First-principles data

- O-transfer step from adsorbed CHCCCHO to the Ir(100) surface, CHCCCHO* → CHCCCH* + O*: rev-vdW-DF2 transition-state C–O bond length for the bond being broken 1.93 Å, magnitude of the imaginary vibrational wavenumber at the saddle point, slab kept rigid 446 cm⁻¹, transition-state net Bader charge of the adsorbate -1.08 e, zero-point energy correction to the forward activation energy -0.07 eV